Q: What does hybrid DFT (HSE06) give for Hf₂In (space group P2₁/m, No. 11)?
A: The volume is 22.0 Å³ per atom.

Q: What does PET-OMat-S (machine-learned potential) give for Sr₂Sn₂ZnCdSb₄ (space group Cm, No. 8)?
A: The volume is 30.8 Å³ per atom.